Simulation summary

[r2SCAN] ordered In₀.₂₅Al₀.₇₅P [P-4m2], Pb_In defect, site fraction 1/4: calculated max. energy gap near EF = 1.060 eV, calculated E_LUMO − E_HOMO = 0.000 eV